We ran r²SCAN (Freysoldt) on O incorporated into Al34Ga14N48 and found that its depth of the thermodynamic transition level ε(+/−) is -0.430 eV, its defect correlation energy U is 0.958 eV and its defect photoionization energy is 2.18 eV.

We ran DFT-r2SCAN on SrAl2GeO6 in P21 and found that its computed E_g is 4.6 eV.

We ran RPBE on the (001) surface plane of Ho-Ni-Bi compound Ho2NiBi4 in P-4m2 and found that its C adsorption energy (RPBE) is 3.40 eV, its *CH3 adsorption energy ΔE from RPBE is 0.82 eV and its ΔE_C* − ΔE_CH3* from RPBE is 2.59 eV.

We ran r²SCAN+D4 on BiBr3 in C2/m and found that its density is 5.14 g/cm3 and its energy above the convex hull of competing phases is -320 meV/atom. Measurements on BiBr3 (P21/c) find a density of 5.72 g/cm³ (298 K).